DFT results

GFN1-xTB (tight binding) predicts that zinc-blende CuCl (initially cubic ZB) has a relative energy vs. the wurtzite polymorph of -5.03 meV per atom. AM05 gives monoclinic AlGaO₃ (-3% equibiaxial strain in (001)) a hole effective mass mh* harmonically averaged over directions of 2.432 m_0. PBE+D3(BJ) predicts that ordered Zr₀.₅Ti₀.₅S₂ (P3̄m1) (+2.4% equibiaxial strain in (0001)) (remark: without LO-TO splitting) has a top zone-centre optical mode of 349 cm⁻¹. PBEsol predicts that AuMn (C2/m) (biaxially strained by -1.5% in the (100) plane, cell otherwise fixed) has an average nearest-neighbour interatomic distance of 2.716 Å, a shortest Au–X distance (X in the first shell) of 2.716 Å and a first-shell Au bond distance (max.) of 2.889 Å. PBE predicts that H2HfWO6 (R-3) (remark: without LO-TO splitting) has a top zone-centre optical mode of 1277 cm⁻¹. LDA gives Al₃Ga₂SbAs₄ (I4̄m2) a calculated band gap Eg of 0.84 eV. SevenNet-0 (machine-learned potential) gives TaZrC (R3m) a modulus of rigidity (Hill average) of 52.26 GPa, a VRH-averaged elastic modulus E of 143.8 GPa, an elastic modulus C11 of 293.2 GPa, an elastic modulus C12 of 144.3 GPa, an elastic modulus C13 of 146.9 GPa and an elastic modulus C33 of 280.9 GPa. PBEsol gives LiVSe2 (R-3m) a V/N of 17.9 A^3/atom.